1. (100) surface of HfF4 with one extra HfF4 unit, reaction Hf* + TMEDA(g) → Hf(TMEDA)* (TMEDA = tetramethylethylenediamine) at the added Hf atom (originally bonded to 6 F), 1.52 nm² cell: r2SCAN+rVV10 (remark: not checked against measurements) reaction energy of the ligand's uptake -3.03 eV
2. HfO2(-111) (monoclinic phase, bare surface), reaction Hf* + H(Me2amd)(g) → Hf(Me2amd)* + H* (on O) (Me2amd = N,N'-dimethylacetamidinate) at a top Hf atom (originally bonded to 6 O), 1.31 nm² cell: rev-vdW-DF2//r2SCAN+rVV10 (remark: not checked against measurements) reaction energy of the ligand's uptake -1.94 eV
3. (001) facet of CuCl2, reaction Cu* + Cl* + HBr(g) → CuBr* + HCl(g) at a top Cu atom (originally bonded to 4 Cl), 1.67 nm² cell: rev-vdW-DF2//r2SCAN+rVV10 (remark: not checked against measurements; a lower magnetic state may exist; its electronic state is in doubt) reaction energy of the ligand's uptake -0.16 eV
4. bare alpha-Al2O3(0001), reaction Al* + HCOOH(g) → Al(HCOO)* + H* (on O) at a top Al atom (originally bonded to 3 O), 1.37 nm² cell: HSE06-D3(BJ)//r2SCAN+rVV10 (remark: not checked against measurements) reaction energy of the ligand's uptake -2.46 eV
5. beta-ZrF4 (-111), reaction ZrCl2* + F* + HCl(g) → ZrCl3* + HF(g) at a top Zr atom (originally bonded to 6 F), 1.80 nm² cell: HSE06-D3(BJ)//r2SCAN+rVV10 (remark: not checked against measurements; a state may be metastable) reaction energy of the ligand's uptake 0.35 eV
6. fluorinated (010)-oriented beta-phase Ga2O3, fluorine areal density 11.6×10¹⁴ cm⁻², reaction Ga(Me2amd)2* + F* + H(Me2amd)(g) → Ga(Me2amd)3* + HF(g) (Me2amd = N,N'-dimethylacetamidinate) at a top Ga atom (originally bonded to 3 F and 2 O), 1.37 nm² cell: rev-vdW-DF2//r2SCAN+rVV10 (remark: not checked against measurements; a state is an ion pair, not a neutral adsorbed molecule; a state may be metastable; the surface is metastable, as it has a lower form) reaction energy of the ligand's uptake 0.19 eV
7. AlOF in amorphous form, reaction Al(NMe2)2* + F* + Ga(NMe2)3(g) → Al(NMe2)3* + GaF(NMe2)2(g) at a top Al atom (originally bonded to 4 F and 2 O), in a rebuilt form of the surface, 1.39 nm² cell: ωB97M-V//r2SCAN+rVV10 (remark: not checked against measurements; a state may be metastable; one site of one small amorphous model) reaction energy of the ligand's uptake 2.25 eV
8. NiCl2(10-14), reaction Ni(THF)* + THF(g) → Ni(THF)2* at a top Ni atom (originally bonded to 5 Cl), 1.44 nm² cell: r2SCAN+rVV10 (remark: not checked against measurements) reaction energy of the ligand's uptake 0.01 eV